m-ZrO2, point defect Ti_Zr, -2 charge state, S = 1, near-C1 symmetry by HSE06 -> net spin on all the O atoms 0.26 electrons, net spin on all the Ti atoms 1.58 electrons, net spin on all the Zr atoms 0.15 electrons
ZnO, V_O-V_O associate, q = +1, S = 1/2, approximately C1 symmetry by DD-PBE0 on HSE06 geometries (remark: this charge is never the stable one) -> net spin on all the O atoms 0.31 electrons, net spin on all the Zn atoms 0.69 electrons